phosphorus substituted for aluminum at the (112)[11̄0] symmetrical tilt grain boundary in theta-CuAl₂, 1 solute atom per 0.83 nm² / RPBE (remark: not checked against measurements) / solute binding energy at the most stable site relative to a substitutional site in bulk CuAl₂, negative if bound: -0.25 eV